First-principles data

With ωB97X-D3(BJ), we obtain for the gas-phase abstraction Al(N(CH3)2)3 + F → Al(CH3NCH2)(N(CH3)2)2 + HF a Hirshfeld charge q(Al) in the first product of 0.59 e, a distance between the newly bonded F and H atoms in the second product of 0.93 Å, a MBO of the newly formed F–H bond in product 2 of 0.97 and a F Hirshfeld charge (product 2) of -0.22 e.